clean SnO2(110) (rutile), top Sn atom (originally bonded to 5 O) carrying 1 HCOO (the surface has 1 H on its O atoms), 1.29 nm² cell / r²SCAN+rVV10 (remark: sensitive to the slab's thickness) / Bader charge of the Sn atom: 2.61 e / sum of the Bader charges of the ligands: -0.66 e / outward movement of the Sn atom: 0.11 Å / shortest Sn–surface bond length: 2.05 Å / remaining back-bond count of the Sn atom to the surface: 5
SnF4(001), top Sn atom (originally bonded to 6 F) carrying 4 Cl (the surface has 4 F fewer), 1.65 nm² cell / r²SCAN+rVV10 (remark: a state may be metastable) / Bader charge of the Sn atom: 2.34 e / sum of the Bader charges of the ligands: -2.02 e / outward movement of the Sn atom: 0.85 Å / shortest Sn–surface bond length: 2.06 Å / remaining back-bond count of the Sn atom to the surface: 2